reaction CH2C(C)O* + O* → CHC(C)O* + OH* on the Rh(211) surface by harmonic transition-state theory on optB88-vdW//rev-vdW-DF2 (remark: the same calculation in rev-vdW-DF2 missed its lab check on barriers) → log10 of the forward rate constant in s⁻¹ (200 °C, per site at unit coverages) -4.9, log10 of the forward rate constant in s⁻¹ (300 °C, per site at unit coverages) -1.8, log10 of the forward rate constant in s⁻¹ (400 °C, per site at unit coverages) 0.4, log10 of the backward rate constant in s⁻¹ (300 °C, per site at unit coverages) -2.7
amorphous InGaZnO4 cooled from the melt at 3 K/ps, O atom (bonded to 1 In, 1 Ga and 2 Zn; 3.05 Å from the defect) at interstitial H (charge -1; as H on metal; nearest metals In at 1.8 Å, Zn at 1.9 Å, Zn at 2.1 Å, Zn at 2.3 Å and In at 3.2 Å) by HSE06 on r2SCAN geometries (remark: such values missed their lab check; a learned potential made the glass; usually not the lowest form at this charge; includes a lasting rearrangement of the glass) → quadrupole coupling C_Q of ¹⁷O -4.03 MHz
diamond cubic silicon, defect pair of the carbon interstitial and aluminum on a lattice site (C_i–Al_Si), charge 0, C2v symmetry, local vibrational mode: the 2nd highest of 3, shared by the defect's C and Al by DFT (r2SCAN) → share of the mode's kinetic energy (on the defect's C) 0.71, share of the mode's kinetic energy (on the defect's Al) 0.27, angle of the motion from a ⟨100⟩ direction (for the defect's C) 0 degrees
H-covered Mo(110) at a coverage of 4.8 H atoms/nm², starting from the clean surface, 0.84 nm² supercell by r2SCAN+rVV10 → mean Bader charge (added H bonded to 3 Mo) -0.50 e, mean H-Mo bond length (added H bonded to 3 Mo) 1.990 Å
unsupported 12-cation-layer HfO2 (011) slab cleaved from the monoclinic P21/c phase, clean surface by one-shot HSE06 on r2SCAN+rVV10 orbitals and geometries (remark: not checked against measurements) → surface energy (mean of both faces) 1.61 J/m², energy relative to the bulk monoclinic (P21/c) phase 312.7 meV per cation
bare Cu(100), ordered monolayer of the phosphonic acid C10H6F17O3P (R-PO(OH)2 → RPO3* + H2, R = 1H,1H,2H,2H-perfluorodecyl), 2.25 molecules per nm², 1 per cell by r2SCAN+rVV10 on rev-vdW-DF2 geometries (remark: not checked against measurements) → reaction energy per molecule (from the uncoated surface and the gas, negative if favourable) -2.38 eV, work function of the uncoated surface 4.65 eV
bare Ru(0001), reaction Ru(dmbd)(CO)3 → Ru(dmbd)(CO)2* + CO* (Ru(dmbd)(CO)3 = tricarbonyl(2,3-dimethylbutadiene)ruthenium) at a full inhibitor layer of trimethoxy(propyl)silane (bound by Si(nPr)(OMe)3 → SiC6H15O3* + ½ H2; 1.9 per nm²), less one molecule per cell,, 1.57 nm² cell, gas at 10 Pa by transition-state theory on rev-vdW-DF2//r2SCAN+rVV10 (remark: not checked against measurements; from a constrained structure, not a true saddle; with estimated vibrations) → log10 of the reverse rate constant in s⁻¹ (250 °C) 10.8, log10 of the reaction probability per collision (250 °C) 0.0
amorphous In-Ga-O with In:Ga = 2:1, O atom (bonded to 2 In and 1 Ga at 1.90 to 2.17 Å), defect-free, melt-quenched sample 2 by HSE06 on r2SCAN geometries (remark: such values missed their lab check; a learned potential made the glass) → quadrupole coupling C_Q of ¹⁷O 2.30 MHz
CoSi2(111) without adsorbates, its outer trilayer consisting of one Co plane between two Si planes, surface Co atom (bonded to 7 Si, and to Hf of the adsorbate; 0.6 Å below the adsorbate-free surface's top heavy atom; one of 3 alike) beside intact adsorbed Hf(NEtMe)4, 0.91 nm⁻² coverage by RPBE ΔSCF on r2SCAN+rVV10 geometries (remark: its lab check passed, but had no case like this; its calibration, in a metal, may not carry over) → core-level Co 2p3/2 binding energy (from the Fermi level, calibrated to one measured line) 778.44 eV
SiHI2(a) → SiHI(a) + I(a) on CoSi(100)-Co/Si by r2SCAN+rVV10//rev-vdW-DF2 (remark: the same calculation in rev-vdW-DF2 missed its lab check; the slab's lower magnetic state isn't used) → activation barrier from the adsorbed reactant 0.20 eV
a-HfO2 sandwiched between two Ti3AlC(001) electrodes, int. 1 by LAK (remark: one small model of the interface; the same calculation in HSE06 failed its lab check) → electron barrier from the Fermi level to the oxide's CBM 0.94 eV
freestanding (101)-oriented Hf0.5Zr0.5O2 thin film 8 cation layers thick, cut from the ferroelectric orthorhombic Pca2_1 phase, polar axis along [001], Hf and Zr ordered in alternate layers, 1×2 supercell, F⁻ adsorbates (positive face) paired with substitutional F_O (negative face), 3 of each per 74 Å² by PBEsol on r2SCAN+rVV10 geometries (remark: not checked against measurements; includes the effect of the field from its faces' net charge) → excess energy per surface area (mean of both faces, relative to the crystal and free HF and H2O at 0 K) 0.804 J/m², energy relative to the bulk monoclinic (P21/c) phase and free HF and H2O at 0 K 286.1 meV per cation, energy change from the bare film (per pair of charges put on the faces, taking up HF and giving off H2O, negative if favorable) -3.148 eV
decomposition of an adsorbed C6 chain to adsorbed CCCC and adsorbed C2 on aluminum-terminated Al3Ti(110), chain-C6: a chain of bare carbon atoms by r2SCAN+rVV10//rev-vdW-DF2 (remark: not checked against measurements) → reaction energy (each species adsorbed separately) 0.60 eV
zincite (zinc oxide), defect pair of the hydrogen interstitial and a sodium atom occupying a zinc lattice site (H_i–Na_Zn), defect charge of 0 by DFT (r2SCAN) → Bader charge of Zn (one atom 4.8 Å from the defect's centre) 1.27 e
gaseous ZnCl2(NCMe)⁺, doublet, cation of: (acetonitrile)dichlorozinc by ωB97X-D3(BJ) → zero-point energy 1.346 eV
nickel monosilicide (NiSi) in Pnma, randomly distributed substitutional P on Si sites, concentration 6% on the silicon sublattice, 3.1 per 100 sites overall by DFT-PBEsol → shortest distance from P to the nearest P 2.74 Å, shortest distance from P to the nearest Si 2.62 Å, shortest distance from P to the nearest Ni 2.19 Å, shortest distance from Si to the nearest Si 2.61 Å, shortest distance from Si to the nearest Ni 2.25 Å, shortest distance from Ni to the nearest Ni 2.57 Å
clean Ge(001)-(2×1) apart from the reaction site, reaction C(CH3)3* → H* + CH2C(CH3)2(g) (β-hydride elimination; the group's β H atom goes to a surface Ge atom that is two bonds from its site) at the two atoms of one dimer (Ge-C(CH3)3 and Ge-H), 2.56 nm² supercell by r2SCAN+rVV10 (remark: not checked against measurements) → reaction energy (to the separated products) 1.87 eV, reaction energy (to the adsorbed products, before desorption) 0.81 eV, desorption energy of the gaseous product 1.06 eV
Ag_2 cluster on monolayer WS2, lowest-energy isomer identified, without surface reaction by r2SCAN+rVV10 (remark: this method missed its lab check) → binding energy per atom against isolated adatoms (positive if bound) 0.59 eV, energy to detach one atom as an isolated adatom 1.18 eV, energy per atom relative to the bulk metal 1.88 eV, binding energy per atom against free atoms (positive if bound) 1.30 eV
4H-SiC(0001), with one OH on each top Si atom, ordered monolayer of the silanetriol C12H28O3Si (O-H* + R-Si(OH)3 → O-Si(OH)2R* + H2O, R = dodecyl), areal density 3.49 nm⁻², 2-molecule supercell by r2SCAN+rVV10 on rev-vdW-DF2 geometries (remark: not checked against measurements; on the hexagonally stacked one of this polytype's two terraces; the silanes aren't cross-linked) → reaction energy per molecule (from the uncoated surface and the gas, negative if favourable) -1.35 eV
O vacancy with added N near the amorphous Al2O3/amorphous InGaZn4O7 interface, in the amorphous Al2O3, 0.4 Å away from interface 2 by hybrid DFT (HSE06) (remark: one site in one model) → net spin moment (charge state +1) 0.00 μB, length of the N atom's shortest bond, to O (charge state +1) 1.516 Å, intrinsic atomic orbital (IAO) charge of the N atom (charge state +1) -0.64 e
amorphous indium gallium zinc oxide with an atomic ratio of In:Ga:Zn = 1:1:2, In atom (bonded to 6 O at 2.12 to 2.50 Å), defect-free, melt-quenched sample 4 by HSE06 on r2SCAN geometries (remark: such values missed their lab check, which had only other elements; a learned potential made the glass) → quadrupole coupling C_Q of ¹¹⁵In 150 MHz
near-interface O vacancy in SiO2/GaN(1-100), a-SiO2 side, 5.4 Å from interface 2, site with 2 Si nearest neighbors by DFT (r2SCAN) (remark: one site in one model; shallow levels aren't counted) → stable charge with the Fermi level at the VBM of GaN 2 e, stable charge with the Fermi level at the CBM of GaN 0.00 e
monoclinic P21/c HfO2 doped with 12.5% Ti on the cation sites, polar-phase (111) in-plane lattice, ε∥ = +2%, this phase in its lowest-energy epitaxial orientation, single quasirandom Hf28Ti4O64 supercell by r2SCAN+rVV10 (remark: not checked against measurements) → shortest edge of the pseudocubic cell 4.898 Å, middle edge of the pseudocubic cell 5.075 Å, longest edge of the pseudocubic cell 5.262 Å
gas-phase dissociative ionization e⁻ + HfBr(NMe2)3 → HfBr(NMe2)2 + NMe2⁺ + 2 e⁻ by B2GP-PLYP-D3(BJ)//ωB97X-D3(BJ) (remark: not checked against measurements; a ground state's spin is unsure; the ion is taken intact, though it has a lower isomer) → thermochemical threshold energy at 0 K 13.14 eV
the aqueous cleavage of the Si-O bond of SiF3-OAs(OH)2 (a cluster model of arsenic-doped oxide) by HF, 3 further explicit waters, etchant at 1 mol/L, associative path by ωB97M-V/SMD//B3LYP-D4 (remark: this method missed its lab check; in ωB97M-V/SMD it lies below a neighboring minimum, so is no barrier from that side) → Gibbs energy of the third transition state relative to the separated reactants (H transfer, 25 °C) 1.6 kJ/mol, Gibbs energy of the fourth transition state relative to the separated reactants (H transfer, 25 °C) 2.8 kJ/mol
bare GaN(10-10), reaction NH3(g) → NH2* + H* (dissociative adsorption; NH2 goes to the Al atom and H to the N atom) at two bonded surface atoms (bare Al and bare N), 1.32 nm² supercell by rev-vdW-DF2//r2SCAN+rVV10 (remark: r2SCAN+rVV10 missed its lab check on barriers) → activation barrier (from the adsorbed state) 0.80 eV, transition-state energy (relative to the separated reactants) -1.08 eV
an isolated pair of neutral Tc and Au atoms, lowest electronic state found, relative to the separate atoms by scalar-relativistic CCSD(T) (remark: not checked against measurements) → interaction energy (1.5 Å apart) 27.77 eV, interaction energy (1.6 Å apart) 17.84 eV, interaction energy (1.8 Å apart) 6.538 eV, interaction energy (2 Å apart) 1.210 eV, interaction energy (2.2 Å apart) -1.138 eV
the gas-phase dissociation Zn(NCO) → Zn + NCO by r2SCAN-D4//ωB97X-D3(BJ) (remark: not checked against measurements) → bond dissociation energy at 0 K 2.04 eV
amorphous In-Ga-Zn oxide (In:Ga:Zn = 3:1:1), O atom (neighbours Ga at 1.88 Å (which has 4 O), Zn at 2.04 Å (3 O), In at 2.12 Å (5 O), Zn at 2.15 Å (5 O); 2.56 Å from the defect) at an O vacancy (charge 0; the missing O was bonded to 2 In and 2 Zn; nearest metals In at 1.8 Å, Zn at 2.0 Å, Zn at 2.1 Å, In at 2.4 Å and Zn at 3.2 Å) by LAK ΔSCF on r2SCAN geometries (remark: not checked against measurements; a learned potential made the glass) → core-level O 1s binding-energy shift (relative to its element's mean in the defect-free film) 0.57 eV
electron-impact fragmentation of TaOF gas into the cation TaF⁺ and the atomic anion O⁻ by ωB97M-V//ωB97X-D3(BJ) (remark: not checked against measurements; spin-contaminated) → thermochemical threshold energy at 0 K 13.94 eV
a-SiO2 with 4.1 OH/nm², etch step (*O)3Si(OH) + HF(g) → (*O)3SiF + H2O(g) (HF replacing OH, with a neighbouring group of the surface as the proton's relay), 1.45 nm² cell, Si site starting with 1.60, 1.63, 1.64 and 1.64 Å bonds to O by ωB97M-V//r2SCAN+rVV10 (remark: r2SCAN+rVV10 missed its lab check on barriers; one patch of a glass that a learned potential made; one site of one small amorphous model; the surface is metastable, as it has a lower form) → activation barrier (from the adsorbed state) 1.49 eV, transition-state energy (relative to the separated reactants) 0.95 eV, reverse barrier (from the adsorbed products) 1.52 eV
gas-phase dissociation Mo(CO)(CNMe)⁻ → Mo(CO) + CNMe⁻ (as loosely held pieces), CNMe: methyl isocyanide by ωB97M-V//ωB97X-D3(BJ) (remark: not checked against measurements; unsure, as CCSD(T) disagrees) → dissociation energy at 0 K 2.70 eV